Computed values

compound	case	theory	remark	quadrupole coupling C_Q of ⁷¹Ga [MHz]	field-gradient asymmetry η
amorphous InGaZnO4 generated with a cooling rate of 270 K/ps	Ga atom (bonded to 4 O; 3.60 Å from the defect) at interstitial H (charge +1; as a hydroxyl; nearest metals Ga at 2.3 Å, Zn at 2.5 Å, Zn at 2.7 Å, In at 2.8 Å and In at 3.5 Å)	r2SCAN	such values missed their lab check; a learned potential made the glass; includes a lasting rearrangement of the glass	8.4	0.66